Simulation summary

* YNi₂Ga [Pmma]: r2SCAN ⟨q_Bader⟩(Y) 1.63 e, ⟨q_Bader⟩(Ni) -0.54 e, ⟨q_Bader⟩(Ga) -0.54 e
* Ba2Zn3Ga4Al [P-4m2]: r2SCAN ⟨q_Bader⟩(Ba) 1.19 e, ⟨q_Bader⟩(Zn) -0.25 e, ⟨q_Bader⟩(Ga) -0.61 e, ⟨q_Bader⟩(Al) 0.80 e
* Rb₃Ce(AsO₄)₂ [P3̄m1]: r2SCAN+U ⟨q_Bader⟩(Rb) 0.87 e, ⟨q_Bader⟩(Ce) 2.23 e, ⟨q_Bader⟩(As) 2.79 e, ⟨q_Bader⟩(O) -1.30 e
* PtAu₄Zn₅ [P4/mmm]: r2SCAN ⟨q_Bader⟩(Pt) -0.76 e, ⟨q_Bader⟩(Au) -0.60 e, ⟨q_Bader⟩(Zn) 0.63 e